GGA-PBEsol gives Mn_Bi in a sheet of BiSbSe3 (x_Mn = 25%) (remark: doubtful) an electron work function of 5.34 eV.